First-principles data

Task: estimate the HSE06 result for a silicon substitutional on zirconium in monoclinic zirconium oxide (μ_tot(q = 0) = 0 μB, μ_tot(q = -1) = 1 μB, q = -1 in a metastable atomic configuration) (remark: the host also self-traps holes; such energies were too low in their lab check).
Answer: vertical transition energy for radiative hole capture, initial charge state -1 4.28 eV

Task: estimate the HSE06 on r²SCAN+rVV10 geometries result for polar orthorhombic (Pca21) Hf0.5Zr0.5O2 with Ti on 6.25% of the cation sites ((111) film at +3% biaxial strain, one quasi-random Hf15Zr15Ti2O64 cell, uniform polarization reversal with oxygen crossing the cation planes, through Pbcm) (remark: not checked against measurements).
Answer: polarisation switching barrier 212.4 meV per formula unit

Task: estimate the LAK result for Nb3Te (Pm-3n) (r2SCAN structure).
Answer: ballistic conductance per unit area across the (001) plane 0.594 ×10¹⁵ S/m², ballistic conductance per unit area across the (110) plane 0.548 ×10¹⁵ S/m² and ballistic conductance per unit area across the (111) plane 0.549 ×10¹⁵ S/m²

Task: estimate the r²SCAN-D4/SMD//B3LYP-D4 result for aqueous-phase scission of the silicon–nitrogen bond in Si(NH2)3-NHSi(CH3)3 (a molecular model for SiCN) by the F⁻ ion (3 additional explicit water molecules, 1 M etchant, associative mechanism) (remark: this method missed its lab check; the change with temperature is unreliable; ωB97M-V's Si-N barriers are far below those from measured etch rates).
Answer: base-10 logarithm of the per-bond Eyring rate in s⁻¹ at 80 °C and an etchant concentration of 1 mol L⁻¹ 0.6

Task: estimate the RPBE-D3//r²SCAN+rVV10 result for AlMe2Cl adsorbed on GaN(0001), with H on three in four of the top Ga atoms (0.95 intact molecules per nm²) (remark: not checked against measurements; the slab has an unscreened polarization field; a bond of the surface opens).
Answer: adsorption energy referenced to half a gas-phase [AlMe2Cl]2 molecule -0.89 eV

Task: estimate the HISS + transition-state theory with a kT/h prefactor result for Si dangling bond back-bonded to two N and one O near the Si2N2O/Si(001) interface (3.4 Å into the amorphous Si2N2O from interface 2, total charge +1, reaction: Si-H + H on an anion → bare Si + H2) (remark: one path at one site in one model; the bonds that change differ from those named; not checked against measurements).
Answer: zero-point-corrected log10 of the reverse reaction rate in s⁻¹ at 125 °C 1.0 and zero-point-corrected log10 of the reverse reaction rate in s⁻¹ at 400 °C 6.1

Q: What does harmonic transition-state theory on r²SCAN+rVV10//rev-vdW-DF2 give for the reaction NH3* → NH2* + H* on Ir(111) precovered with 3.1 acac per nm² (1.61 nm² cell, acac: acetylacetonate) (remark: the same calculation in rev-vdW-DF2 missed its lab check on clean surfaces' barriers; the layer rearranges into a lower form than its reference; the layer has a lower arrangement that the search missed; the search may have missed a lower arrangement of the layer)?
A: The 300 °C reverse rate constant per site at unit coverages, log10(k/s⁻¹) is 8.5.

Q: What does RPBE//r²SCAN+rVV10 give for the reaction 1/2 N2(g) → N(surface) on N-covered Ni(100) at a coverage of 4.2 N atoms/nm², starting from the clean surface (A = 0.96 nm² per surface cell) (remark: r2SCAN+rVV10 missed its lab check; its electronic state is in doubt)?
A: The coverage-averaged reaction energy, 0 → this coverage is -0.57 eV and the average ΔE of reaction over the coverage range from 1.0 per nm² to the present coverage is -0.58 eV.

Task: estimate the PBEsol result for brookite (TiO2)_16 containing 1 substitutional Ge at Ti positions (stress σ = 0) (remark: the same calculation in r2SCAN+rVV10 missed its lab check; these methods wrongly put other TiO2 phases below rutile; the brookite cell's phonons weren't tested).
Answer: E − E_rutile -30.5 meV per formula unit

Q: What does LC-ωPBE-D3(BJ)/SMD//B3LYP-D4 with no outer waters give for the aqueous conversion of [Co(OH)(H2O)5]⁺ (octahedral, quartet) to [Co(OH)(H2O)4]⁺ (trigonal bipyramidal, quartet) (balanced with H2O(l)) (remark: not checked against measurements)?
A: The ΔG° at 25 °C is -1.8 kJ/mol.

Q: What does r²SCAN+rVV10 give for a tetragonal P4mm PbTiO3(001) ferroelectric capacitor with Pt(001) electrodes under short-circuit boundary conditions (17 cation layers, TiO2-terminated, -2% biaxial strain, fcc Pt strained to match the film, abrupt interfaces, single domain) (remark: not checked against measurements)?
A: The out-of-plane polarisation at the film centre normalised to the bulk value is 102 %.

Task: estimate the transition-state theory on optB88-vdW//r²SCAN+rVV10 result for the reaction SiH3Me → SiH2Me* + H* (opening one of the surface's Si-O bonds; SiH3Me = methylsilane) on dried amorphous SiO2, with strained, exposed Si and 1.4 free OH per nm² (1.45 nm² cell, gas at 10 Pa) (remark: r2SCAN+rVV10 missed its lab check on sticking probabilities; one patch of a glass that a learned potential made; the slab has a lower form).
Answer: Arrhenius parameter Ea for the rate constant from the adsorbed state at 250 °C 0.35 eV, log10 of the rate constant from the adsorbed state in s⁻¹ at 250 °C 7.4, log kb (base 10, backward reaction, s⁻¹) at 250 °C -2.1 and log10(forward TOF / s⁻¹) at 250 °C, without the back reaction 1.0

Task: estimate the r²SCAN+rVV10//rev-vdW-DF2 result for the elementary step CH3C(O)2CC(CH2)O* + * → CH3C(O)O* + CH2C(C)O* on Mo(111) (remark: the same calculation in rev-vdW-DF2 missed its lab check).
Answer: Ea from the adsorbed reactant 0.56 eV

Q: What does PBEsol ΔSCF on r²SCAN geometries give for a tellurium substitutional on oxygen in c-indium sesquioxide (charge 0, atom: O with 4 In at 2.07 to 2.25 Å, 4.4 Å from the defect) (remark: such values missed their lab check)?
A: The O 1s core-level binding energy shift from the defect-free crystal is 0.39 eV.

Q: What does r²SCAN+rVV10 give for (0001)-oriented wurtzite AlN between shorted (111)-oriented platinum electrodes (monodomain ferroelectric 12 cation layers thick, fcc Pt strained to be commensurate with it, sharp interfaces, layers indexed from the interface where P points into the film) (remark: not checked against measurements; an electrode reconstructed)?
A: The Bader charge averaged over the cations in cation plane 1 is 2.40 e, the Bader charge averaged over the cations in cation plane 2 is 2.40 e, the Bader charge averaged over the cations in cation plane 3 is 2.40 e, the Bader charge averaged over the cations in cation plane 4 is 2.40 e, the Bader charge averaged over the cations in cation plane 5 is 2.40 e and the Bader charge averaged over the cations in cation plane 6 is 2.40 e.

Task: estimate the LAK on r²SCAN geometries result for an O atom (bonded to 4 Zn; 3.03 Å from the defect) at an O vacancy holding two H (charge +2; as one H on metal and a hydroxyl; the missing O was bonded to 1 In, 1 Ga and 2 Zn; nearest metals Ga at 1.9 Å, Zn at 2.0 Å, Zn at 2.2 Å, In at 3.1 Å and Ga at 3.5 Å) in amorphous In-Ga-Zn oxide (In:Ga:Zn = 1:3:6) (remark: such values missed their lab check; a learned potential made the glass).
Answer: ¹⁷O NMR quadrupolar coupling parameter C_Q -0.85 MHz

Q: What does r²SCAN+rVV10 give for the reaction Si-N + H2 → Si-H + H-N of one molecule with one Si-N bond in Si-rich hydrogenated amorphous silicon nitride (a-SiN:H, 13 at.% H, Si52N56H16 supercell) (for cleavage of one 1.85 Å bond selected for a low transition-state energy, where the attacked Si has 4 N neighbors and the departing N has 3 Si neighbors, with angles of 110° and 131° to the bond at that N) (remark: this method missed its lab check on reaction energies; the glass is a bond-switching model)?
A: The ΔE_rxn (vs. free molecule + empty glass, negative = favourable) is -0.43 eV.

Task: estimate the r2SCAN result for MgCu2 Laves phase (remark: not checked against measurements).
Answer: ρλ at constant λ 8.01 ×10⁻¹⁶ Ω m²

Q: What does ωB97M-V with measured sublimation enthalpies give for the reaction RuCl4(g) + 2 CH3OH(g) → Ru(s) + 2 HCHO(g) + 4 HCl(g) (remark: this method missed its lab check)?
A: The 298 K reaction enthalpy is -0.99 eV.

Q: What does r2SCAN give for a Ga atom (bonded to 5 O; to 4 O without the defect; 3.83 Å from the defect) at an O vacancy holding one H (charge +1; as H on metal; the missing O was bonded to 2 Ga and 1 Zn; nearest metals Ga at 1.8 Å, Zn at 2.0 Å, Ga at 2.5 Å, Zn at 3.1 Å and Ga at 3.3 Å) in amorphous ternary oxide containing gallium and zinc in a mole ratio of 2 to 1 (remark: such values missed their lab check; a learned potential made the glass)?
A: The ⁷¹Ga quadrupole coupling C_Q (eQV_zz/h) is -13.2 MHz and the quadrupolar asymmetry parameter ηQ is 0.18.

Q: What does r2SCAN give for a Ga atom (bonded to 4 O at 1.82 to 1.87 Å) (the lower in coupling of 2 such) in InGaZnO4 (amorphous, low density, 4.75 g/cm³) (quenched sample no. 5, free of defects) (remark: such values missed their lab check; a learned potential made the glass)?
A: The ⁷¹Ga quadrupole coupling C_Q (eQV_zz/h) is -12.8 MHz and the quadrupolar asymmetry parameter ηQ is 0.89.

Q: What does r2SCAN give for wolfram (Im-3m) (under [110] uniaxial compressive stress)?
A: The true compressive stress at 0.8% compression is 3.37 GPa, the true compressive stress at 2% compression is 8.37 GPa, the true compressive stress at 4% compression is 17.0 GPa, the true compressive stress at 6% compression is 25.3 GPa, the true compressive stress at 8% compression is 33.2 GPa and the true compressive stress at 10% compression is 38.7 GPa.

Task: estimate the CCSD(T)//ωB97X-D3(BJ) result for the gas-phase dissociative ionization e⁻ + GeMe2Cl2 → GeMe2Cl + Cl⁺ + 2 e⁻ (remark: not checked against measurements).
Answer: Eth (thermochemical, 0 K) 17.20 eV

Q: What does DD-PBE0 + transition-state theory with r²SCAN prefactors give for H interstitial in amorphous In-Ga-Zn-O (In:Ga:Zn = 2:3:1) (174-atom supercell, sample 3) (remark: a learned potential made the glass; the activation energy is too high, to judge by measurements)?
A: The log D (base 10, D in cm²/s) for the +1 charge state at 100 °C is -17.2, the log D (base 10, D in cm²/s) for the +1 charge state at 200 °C is -13.9, the log D (base 10, D in cm²/s) for the +1 charge state at 300 °C is -11.7 and the log D (base 10, D in cm²/s) for the +1 charge state at 400 °C is -10.2.

Q: What does r²SCAN with HSE06 band edges give for a phosphorus interstitial defect in gallium monoarsenide (remark: a lower state may be missing; spin-orbit coupling matters here, and is left out; a charge may not be stable)?
A: The ε(+/0) − Ev is 0.86 eV, the Ec − ε(+/0) is 0.50 eV, the ε(0/−) − Ev is 0.96 eV and the Ec − ε(0/−) is 0.40 eV.

Task: estimate the rev-vdW-DF2 result for dissociation of adsorbed AlH3I into AlH2I* and H* on Al-terminated Al3Ti(110) (remark: this method puts whole depositions too far uphill).
Answer: reaction energy at infinite separation of the adsorbed species -0.10 eV

Task: estimate the transition-state theory on ωB97M-V//r²SCAN+rVV10 result for the reaction [CH3O3S]* + Mo(CO)6 → [CH3O3S]Mo(CO)5* + CO at a full inhibitor layer of methanesulfonic acid (bound by MeSO3H + NH2* → CH3SO3* + NH3; 3.4 per nm²) on amorphous Si3N4 with 4.3 NH2 and 4.3 NH per nm² (1.16 nm² cell, gas at 10 Pa) (remark: not checked against measurements; its edge-sharing tetrahedra may be unusually reactive; one patch of a glass that a learned potential made; the slab has a lower form; with estimated vibrations).
Answer: Arrhenius parameter Ea for the rate constant from the adsorbed state at 250 °C 1.29 eV, log10 of the rate constant from the adsorbed state in s⁻¹ at 250 °C 0.5, log kb (base 10, backward reaction, s⁻¹) at 250 °C 10.2 and log10 of the probability of reaction per gas-surface collision at 250 °C -9.9

Task: estimate the r²SCAN+rVV10 result for a freestanding (110)-oriented rutile TiO2 (P42/mnm) film 4 cation layers thick (cell: 2×1, cell area: 38 Å², NH3 uptake: 1 per face per cell) (remark: not checked against measurements).
Answer: average nearest-neighbour bond length in cation plane 1 counted inwards from the surface (mean of upper and lower faces) 1.933 Å and average nearest-neighbour bond length in cation plane 2 counted inwards from the surface (mean of upper and lower faces) 1.943 Å

Task: estimate the rev-vdW-DF2 with HSE06 band edges result for calcium at a substitutional site in carbon (Fd-3m) (Δμi = 0 for all elements, relative to the elemental phases) (remark: not converged with the cell's size; not checked against measurements).
Answer: formation energy (EF = Eg/2) 15.40 eV and favored charge state for the Fermi level at the gap center -1 e

Q: What does rev-vdW-DF2 give for CoCl adsorbed on Co/Si-terminated CoSi(100)?
A: The net adsorbate charge (Bader partitioning of the electron density) is -0.57 e, the ΔΦ (after minus before adsorption) at one adsorbate per 1.17 nm² is 0.18 eV and the ω_max of the adsorbate (harmonic) is 329 1/cm.

Q: What does PBE0-D3(BJ)/SMD//B3LYP-D4 give for the breaking of the zinc–oxygen bond by aqueous OH⁻ in the Zn(OH)(H2O)2–OGa(OH)2(H2O) cluster model of indium, gallium, zinc or tin oxide (for example IGZO or ITO) (with 3 extra water molecules treated explicitly, 1 mol L⁻¹ etchant, via hydrolysis) (remark: this method missed its lab check; the change with temperature is unreliable; the metal has fewer neighbors than in many solids, so may react far more easily than its film; the metal may hold too few waters; ωB97M-V's barriers on metals are below measured ones; forms with a further bridge, which can be much lower, were left out)?
A: The base-10 logarithm of the per-bond Eyring rate in s⁻¹ at 80 °C and an etchant concentration of 1 mol L⁻¹ is 8.3.

Q: What does TASK on r²SCAN geometries give for Mg-substituted InP (F-43m, In-site dopant fraction 6.25%, dopant concentration 1.2×10²¹ cm⁻³) (periodically repeated neutral impurity, at the pure host's r2SCAN+rVV10 lattice constants, SOC not included) (remark: the same calculation in HSE06 missed its lab check)?
A: The calculated host band gap change from the same number of free holes alone (jellium countercharge, no dopant atoms) is 0.029 eV, the optical bandgap increase of the undoped host with as many holes in a homogeneous neutralizing background is 0.529 eV, the optical mass m_opt with the acceptors replaced by host atoms and jellium at the same hole count is 0.526 m_0 and the bare plasma frequency ωp of the pristine host at equal hole density in a uniform neutralising background is 1.79 eV.